Computed values

When a Hf atom (bonded to 6 O at 1.98 to 2.34 Å; 2.3 Å from the defect's centre; 0.8 Å into the amorphous HfO2 from the interface) at an O vacancy (charge 0; 1.9 Å into the amorphous HfO2 from the interface) in a stack of amorphous HfO₂ on an amorphous InGaZnO₄ substrate is calculated with r2SCAN ΔSCF on HSE06 geometries (remark: atoms' shifts narrowly missed their lab check; one small model of the interface; includes a wider rearrangement of the stack; atoms move off their sites; the carrier is trapped on other atoms nearby; the frozen core made Hf's shifts 21% too large in test molecules), the core-level Hf 4f binding-energy shift (relative to the mean line inside the amorphous HfO2 without the defect) is -0.44 eV. When adsorbed CHC(O)CC(O)O on Ir(100) is calculated with RPBE//rev-vdW-DF2 (remark: the same calculation in rev-vdW-DF2 missed its lab check), the formation energy (against CH4(g), H2O(g) and H2(g)) is 6.76 eV. We ran PBEsol ΔSCF on r2SCAN geometries on the Si–Ca complex (Si_Hf–Ca_Hf) in baddeleyite-type HfO₂ (charge -2, atom: Si with 4 O at 1.62 to 1.72 Å, part of the defect) (remark: such values missed their lab check; the frozen core may make Si's shifts 10 to 20% too large) and found that its core-level Si 2p binding-energy shift (relative to Si on Hf's site at charge 0) is -0.65 eV. We ran PBEsol ΔSCF on r2SCAN+rVV10 geometries on a C atom (bonded to N and 2 C; one of 2 alike) of intact adsorbed benzotriazole on clean Ge(100)-p(2×2) with buckled dimers (at a coverage of 0.78/nm²) (remark: not checked against measurements; less sure, as electrons probably drifted into a level that the hole pulls down) and found that its core-level C 1s binding-energy shift (relative to C bonded to N and 2 C in gaseous benzotriazole, a mean over 2 such atoms) is -0.27 eV. We ran HSE06 on r2SCAN geometries on a Ga atom (bonded to 5 O; 3.62 Å from the defect) at an O vacancy holding one H (charge -1; as H on metal; the missing O was bonded to 1 In, 2 Ga and 1 Zn; nearest metals In at 1.6 Å, Ga at 2.0 Å, Ga at 2.1 Å, Zn at 2.7 Å and Ga at 3.5 Å) in amorphous In-Ga-Zn oxide (In:Ga:Zn = 2:3:1) (remark: such values missed their lab check; a learned potential made the glass; it may ionize in a larger cell; metals trap two of the electrons, and in HSE06 such forms are almost never as stable as charge +1) and found that its quadrupole coupling C_Q of ⁷¹Ga is 9.9 MHz. We ran harmonic transition-state theory on optB88-vdW//rev-vdW-DF2 on the reaction Ru(C2H5)Cp(CO)2* → Ru(C2H4)Cp(CO)2* + H* on Ru(10-15) precovered with 11.8 H per nm² (slab cell with a surface area of 1.69 nm²) (remark: the same calculation in rev-vdW-DF2 missed its lab check on clean surfaces' barriers; the barrier may be too high, as the path starts above the reactants' lowest state; may be too fast, as any rise to the separated fragments isn't counted) and found that its log10 of the forward rate constant in s⁻¹ (200 °C) is -1.8, its log10 of the forward rate constant in s⁻¹ (300 °C) is 0.7, its log10 of the forward rate constant in s⁻¹ (400 °C) is 2.4 and its log10 of the reaction probability per collision from the gas (300 °C, if the layer doesn't block it) is -2.1. When the gas-phase ion-pair formation e⁻ + BBr3(PMe3) → BBr2(PMe3)⁺ + Br⁻ + e⁻ is calculated with CCSD(T)//ωB97X-D3(BJ) (remark: not checked against measurements), the thermochemical threshold energy at 0 K is 6.13 eV. When F on Te's site next to a vacancy of Cd in zinc-blende CdTe (space group F-43m) (charge -1, Cs symmetry, local vibrational mode: the highest of 2, an asymmetric Cd-F-Cd stretch) is calculated with r2SCAN meta-GGA, the share of the mode's kinetic energy (on the defect's F) is 0.94, the share of the mode's kinetic energy (on a Cd 2.21 Å from the defect's F, the higher in share of 2 such) is 0.03, the share of the mode's kinetic energy (on a Cd 2.21 Å from the defect's F, the lower in share of 2 such) is 0.03 and the angle of the motion from a ⟨110⟩ direction (for the defect's F) is 1 degrees. We ran ωB97M-V/SMD//B3LYP-D4 on the W-O hydrolysis step in acidic wet etching of WO₃ (modeled by the WO₂(OH)-OWO₂OH cluster) with aqueous H₃O⁺ (1 additional explicit water molecule(s), etchant 1 mol/L, hydrolysis pathway) (remark: this method missed its lab check; the change with temperature is unreliable; rough, as its top isn't a saddle; the metal has fewer neighbors than in many solids, so may react far more easily than its film; the metal may hold too few waters; with so few waters the barrier may be far off; ωB97M-V's barriers on metals are below measured ones; forms with a further bridge, which can be much lower, were left out) and found that its Gibbs energy barrier at 80 °C (largest rise from the reactants or any minimum reached first) is 52.9 kJ/mol, its log10 of the Eyring rate per bond in s⁻¹ (80 °C, 1 mol/L of etchant) is 5.0, its Gibbs energy barrier at 160 °C (largest rise from the reactants or any minimum reached first) is 67.3 kJ/mol and its log10 of the Eyring rate per bond in s⁻¹ (160 °C, 1 mol/L of etchant) is 4.8. We ran DD-PBE0 on HSE06 geometries on the Mg–Cu complex (Mg_Zn–Cu_Zn) in ZnO (charge +1, spin 1, about C1 symmetry, nucleus: Zn with 4 O at 1.95 to 2.04 Å, 3.31 Å from the atom with the most spin) and found that its quadrupole coupling eQVzz/h of ⁶⁷Zn is 12.3 MHz and its net spin on the atom (in its Voronoi cell) is 0.003 electrons. We ran binary-encounter-Bethe (BEB) theory on G0W0 levels//ωB97X-D3(BJ) on gaseous Cu(acac) (name: (acetylacetonato)copper) (remark: not checked against measurements) and found that its total electron-impact ionization cross section at 10 eV is 0.378 Å², its total electron-impact ionization cross section at 12 eV is 1.12 Å², its total electron-impact ionization cross section at 15 eV is 2.75 Å², its total electron-impact ionization cross section at 20 eV is 6.64 Å², its total electron-impact ionization cross section at 30 eV is 12.5 Å² and its total electron-impact ionization cross section at 50 eV is 17.9 Å². When a Mn substitutional on Nb in Nb₄N₃ (space group I4/mmm) (lowest of the nonequivalent sites, elemental-reference or zero-vacancy-energy bounds for the rich limits, equilibrium with other compounds disregarded) is calculated with PBEsol on r2SCAN geometries (remark: not checked against measurements), the solution energy (Nb-rich, Mn from bulk Mn) is 2.02 eV and the solution energy (N-rich, Mn from bulk Mn) is -0.01 eV. When an O atom (bonded to 3 Ga; 3.78 Å from the defect) at an O vacancy holding one H (charge -1; as H on metal; the missing O was bonded to 1 In and 2 Ga; nearest metals Ga at 1.8 Å, Ga at 2.0 Å, In at 2.5 Å, Zn at 3.3 Å and Ga at 3.4 Å) in a-InGaZnO (In:Ga:Zn = 1:4:1) is calculated with r2SCAN meta-GGA (remark: such values missed their lab check; a learned potential made the glass; it may ionize in a larger cell; metals trap two of the electrons, and in HSE06 such forms are almost never as stable as charge +1), the quadrupole coupling C_Q of ¹⁷O is 5.03 MHz and the field-gradient asymmetry η is 0.74. We ran LC-ωPBE-D3(BJ)/SMD//B3LYP-D4 on Si-Si oxidation in SiH(SiH₃)F-SiH₃ (Si cluster model) by aqueous H₂O₂ + HF (3 more explicit waters, c(etchant) = 1 mol/L, etchant preassembled, oxidation in multiple steps) (remark: this method missed its lab check) and found that its Gibbs energy barrier at 25 °C (largest rise from the reactants or any minimum reached first) is 97.8 kJ/mol and its log10 of the Eyring rate per bond in s⁻¹ (25 °C, 1 mol/L of preassociated etchant) is -4.3. We ran HSE06 (partly with r2SCAN force constants) + T-matrix and Boltzmann transport on a Zr substitutional on Al in AlN (charge state -1, 2 unpaired electrons, free-carrier scattering neglected, defect concentration 1 × 10²⁰ cm⁻³, directionally averaged) (remark: the same calculation in r2SCAN missed its lab check on dopants that give free carriers; the defect's scattering is probably a little low; leaves out scattering by the defect's spin or reorientation; from a small supercell, whose images affect the defect strongly) and found that its lattice thermal conductivity at 300 K (with only the defect's force-constant change) is 154 W/(m K). We ran r2SCAN on r2SCAN+rVV10 geometries on a surface Rh atom (bonded to 9 Rh, and to O of the adsorbate; 0.1 Å above the adsorbate-free surface's top heavy atom; one of 3 alike) beside intact adsorbed Ti(OMe)4 on bare Rh(111) (coverage 1.01 per nm²) and found that its Bader charge of Rh (ground state) is 0.15 e, its Bader charge of Rh (with the core hole, counting its charge) is 0.02 e and its range of the initial-state Rh 3d5/2 shifts over the like atoms (highest less lowest) is 0.06 eV. We ran HSE06 hybrid DFT on Al on Si's site next to a vacancy of O in alpha-quartz SiO2 (space group P3221) (net spin 0 μB at charge +1 and 1 μB at charge 0, in a metastable form at charge +1) (remark: it has rearranged away from the named sites; one charge is never the lowest (negative U); the carrier changes its orbital on the way; one vibration describes it poorly; such barriers missed their lab check, and real ones can be far lower) and found that its classical capture barrier from the configuration-coordinate curves (hole capture at charge 0) is 0.11 eV and its Marcus capture barrier (hole capture at charge 0) is 0.06 eV. We ran ωB97M-V/SMD//B3LYP-D4 on the aqueous cleavage of the Ge-N bond of GeF3-NHGe(OH)3 (a cluster model of the oxidised surface of a nitride of Ge) by H2O2 (keeping its O-O bond) (3 further explicit waters, etchant at 1 mol/L, associative path) (remark: this method missed its lab check) and found that its electronic energy of the reactant complex relative to the separated reactants is -43.0 kJ/mol, its electronic energy of the first transition state relative to the separated reactants (Ge-O forms) is -38.7 kJ/mol, its electronic energy of the first intermediate relative to the separated reactants (adduct) is -76.4 kJ/mol, its electronic energy of the second transition state relative to the separated reactants (H transfer) is -73.5 kJ/mol, its electronic energy of the second intermediate relative to the separated reactants (adduct) is -90.7 kJ/mol and its electronic energy of the third transition state relative to the separated reactants (2 H transfers) is -56.4 kJ/mol. When InAlP2 (P-4m2) with S on 6.25% of the P sites (1.4×10²¹ cm⁻³) (ordered alloy, periodic array of neutral dopants, at the undoped r2SCAN lattice, no spin-orbit coupling) is calculated with r2SCAN meta-GGA (remark: the same calculation in HSE06 missed its lab check), the optical effective mass along c (undoped host with as many electrons in rigid bands) is 0.370 m_e and the optical effective mass perpendicular to c (undoped host with as many electrons in rigid bands) is 0.497 m_e. We ran one-shot HSE06 on r2SCAN+rVV10 orbitals and geometries on a freestanding Hf₀.₅Zr₀.₅O₂ membrane with (011) faces and 8 cation layers, derived from the antipolar orthorhombic Pbca polymorph (hkl relative to a 10.0 Å × 5.2 Å × 5.1 Å cell, alternating Hf and Zr cation planes, each surface covered with 6 H₂O per 73 Å² cell) (remark: not checked against measurements) and found that its energy relative to the bulk monoclinic (P21/c) phase and free H2O at 0 K is 34.4 meV per cation and its energy of the crystal that it was cut from relative to the bulk monoclinic (P21/c) phase is 54.8 meV per cation. When Pd diffusion via vacancies in Nb₂N (space group P3̄1m) (Nb-site substitutional–vacancy pair, vacancy also on the Nb site) is calculated with optB86b-vdW on r2SCAN geometries (remark: not checked against measurements; activation energies built on it missed their lab check), the migration barrier (within the (001) plane) is 3.04 eV, the upper bound on the migration barrier (in all three dimensions) is 3.13 eV and the top of the highest hop in which the guest moves (above the lowest guest-vacancy pair) is 0.98 eV. We ran RPBE on diffusion of the interstitial F along the Σ5 (210)[001] symmetric tilt grain boundary in fluorite NiSi2 (remark: not checked against measurements; some host atoms leave their sites in the lowest form) and found that its migration barrier (along [001]) is 1.11 eV, its migration barrier (along [1-20]) is 1.11 eV, its migration barrier in the easiest direction minus the bulk's is 0.20 eV and its migration barrier in the easiest direction minus the bulk's, plus the segregation energy is -1.75 eV. We ran r2SCAN on r2SCAN+rVV10 geometries on the reaction Si-O + NH3 → Si-NH2 + H-O of one molecule with one Si-O bond in Zn₂SiO₄ in the amorphous state (mean from a sample of 3 typical bonds) (remark: barely checked against measurements; a learned potential made the glass; probably about 0.2 eV too low, to judge by coupled cluster on molecules; the search is unsure in glasses with a metal; at some sites the attacked bond doesn't fully break; includes the molecule's move from another atom, where it may react more easily; at some sites a higher saddle may lie on the way) and found that its activation barrier (from the molecule's lowest state beside the bond) is 1.59 eV. We ran r2SCAN+rVV10 on the band of the O-H stretch of hydrogen-bonded OH bonded to two Al and Hf (2 modes per cell) at the reacting site before the step O-H* + O-Hf(OH)3* → (O)2Hf(OH)2* + H2O (earlier: HfCl4 binds at O-H and loses Cl as HCl, then H2O replaces the grafted group's Cl with OH, releasing HCl (three times)) on OH-terminated α-Al₂O₃(0001) with 15.3 bridging OH nm⁻² (1.4 nm² per periodic cell) and found that its mean length of the stretching bonds is 0.982 Å, its Cartesian force constant between the bond's two atoms (along the bond) is 40.2 eV/Å² and its hydrogen-bond length from H to O is 2.03 Å.